Calculated properties

formula  system  theory  remark  valence band maximum below the vacuum level [eV]
InSe (indium monoselenide)  two-dimensional crystal, +1.6% uniaxial strain along a shortest lattice vector  PBE0@PBE  -  6.7
Sn2SSe  two-dimensional crystal, +0.75% biaxial strain in its plane  PBE0@PBE  -  4.8
CdI2 (cadmium iodide)  two-dimensional crystal  hybrid DFT (HSE06)  -  7.0
GeSSe  two-dimensional crystal, on the lattice of SnSSe  LDA+SOC  doubtful  6.9
Ge2SeTe  sheet, -1.5% biaxial strain in its plane  hybrid DFT (HSE06)  -  4.3
SnO2 (tin dioxide)  two-dimensional crystal  DFT (LDA)  -  8.7
InGaSSe  two-dimensional crystal  WC  -  5.4
Hf3TiS8  two-dimensional crystal, on the lattice of Hf3TiSe8  HISS  -  7.6
Hf4ZrSe10  two-dimensional crystal, +3% biaxial strain in its plane  DFT (LDA)  -  6.1
GaB3N2P2  sheet  DFT (PBEsol)  -  5.1
Bi2Te3 (bismuth telluride)  two-dimensional crystal  DFT (r2SCAN)  -  5.5
MgCl2 (magnesium chloride)  two-dimensional crystal, -0.5% biaxial strain in its plane  WC  -  8.3
SnMoS4  two-dimensional crystal, +3.2% biaxial strain in its plane  DFT (LDA)  -  6.4
Sn2SeTe  sheet, +2.4% biaxial strain in its plane  hybrid DFT (HSE06)  -  4.6
CrOCl  sheet, -1% uniaxial strain in its plane, at right angles to a shortest lattice vector  LAK  -  6.7
PtO2  sheet, on the lattice of SnO2  DFT (PBEsol)  -  6.8